{"formula": "BaBeGe2S6", "sg": "P1", "xc": "r2SCANh", "calculated Eg (direct) [eV]": 3.70, "density ρ [g/cc]": 3.60, "energy relative to the most stable decomposition products [meV per atom]": 12}
{"formula": "Li2AuSCl", "sg": "Pnma", "xc": "HSE", "calculated Eg (direct) [eV]": 3.54}
{"formula": "Tl2CuNiCl6", "sg": "I4/mmm", "xc": "r2SCAN+U", "calculated Eg (direct) [eV]": 1.11}
{"formula": "Cs2HgGeO4", "sg": "I-4", "xc": "r2SCANh", "calculated Eg (direct) [eV]": 2.98, "density ρ [g/cc]": 6.38}
{"formula": "K2CoI3Br", "sg": "P21", "xc": "r2SCAN+U", "calculated Eg (direct) [eV]": 2.99}
{"formula": "LiTl2O2F3", "sg": "P-3m1", "xc": "HSE", "calculated Eg (direct) [eV]": 1.66}
{"formula": "thallium trifluoride (TlF3)", "sg": "Pm-3m", "xc": "HSE", "calculated Eg (direct) [eV]": 4.13}
{"formula": "Na2H(OH)", "sg": "P42/m", "xc": "GGA-PBE", "calculated Eg (direct) [eV]": 3.99}
{"formula": "potassium acid sulfate (KHSO4)", "sg": "P21/c", "xc": "r2SCAN+rVV10", "calculated Eg (direct) [eV]": 6.48}
{"formula": "K4As2O7Br2", "sg": "C2", "xc": "HSE", "calculated Eg (direct) [eV]": 3.19}
{"formula": "Nb2Mo2O11", "sg": "C2", "xc": "HSE", "calculated Eg (direct) [eV]": 3.57}
{"formula": "KVH3", "sg": "P63/mmc", "xc": "r²SCAN", "calculated Eg (direct) [eV]": 2.43}
{"formula": "V(P2)(SO4)", "sg": "P4/n", "xc": "r2SCAN+U", "calculated Eg (direct) [eV]": 1.25}
{"formula": "Tl2CaO2", "sg": "P-3m1", "xc": "HSE", "calculated Eg (direct) [eV]": 2.53}
{"formula": "Y2Th2O7", "sg": "R-3m", "xc": "HSE", "calculated Eg (direct) [eV]": 5.98}
{"formula": "BaBi2HfO6", "sg": "R3", "xc": "r2SCANh", "calculated Eg (direct) [eV]": 3.82, "density ρ [g/cc]": 8.62, "energy relative to the most stable decomposition products [meV per atom]": 101}
{"formula": "disodium tungstate (Na2WO4)", "sg": "Fddd", "xc": "GGA-PBE", "calculated Eg (direct) [eV]": 4.33}
{"formula": "LiBaLaWO6", "sg": "P21", "xc": "HSE", "calculated Eg (direct) [eV]": 4.91, "calculated E_gap with SO coupling [eV]": 4.72, "density ρ [g/cc]": 7.05, "energy relative to the most stable decomposition products [meV per atom]": -2}
{"formula": "InGa2AlSb4", "sg": "I-4", "xc": "HSE", "calculated Eg (direct) [eV]": 0.96}
{"formula": "vanadium(III) oxyhydroxide (VO(OH))", "sg": "P212121", "xc": "r2SCAN+rVV10", "calculated Eg (direct) [eV]": 0.33}
{"formula": "DyAlO3", "sg": "Pnma", "xc": "HSE", "remark": "4f levels left out", "calculated Eg (direct) [eV]": 7.50}
{"formula": "BaSr2TeO6", "sg": "R3", "xc": "HSEsol", "calculated Eg (direct) [eV]": 5.70, "density ρ [g/cc]": 5.94, "energy relative to the most stable decomposition products [meV per atom]": 17}
{"formula": "In2ThF6", "sg": "P1", "xc": "HSE", "calculated Eg (direct) [eV]": 3.20, "density ρ [g/cc]": 5.38}
{"formula": "KBaNbO4", "sg": "P-1", "xc": "HSE", "calculated Eg (direct) [eV]": 5.94}